DFT results

W7CuC8 (Fm-3m), no spin
functional: r²SCAN
average volume per atom: 10.3 Å³ per atom

Ag₁₅B₁₆AtO₃₂ (P1, No. 1)
functional: r2SCANh
formation enthalpy: -1.63 eV per atom